PET-OMat-S (machine-learned potential) gives tetragonal Mg2ScZn (I4/mmm) a mean atomic volume of 20.6 Å³ per atom.